DFT results

AsSc2Se in P63/mmc, #194 | PET-OMat-S (machine-learned potential) | compression modulus 79 GPa
PRhS in P213, #198 | DFT-PBEsol | compression modulus 185 GPa
CMgNiRh2 in P4/mmm, #123 | DFT-PBEsol | compression modulus 215 GPa
C6PbSi5 in P31m, #157 | PET-MAD-S 1.6 (machine-learned potential) | compression modulus 200 GPa